Computed values

[harmonic transition-state theory on r2SCAN+rVV10//rev-vdW-DF2] cyclo[C(CH2CH3)(SiCl)CHCHCHCH]* → EtCp* + SiCl* on Ni/Si-terminated NiSi(111) (remark: the same calculation in rev-vdW-DF2 missed its lab check on barriers): lg(k_rev/s⁻¹) at 300 °C, site-normalised, unit coverages = -2.5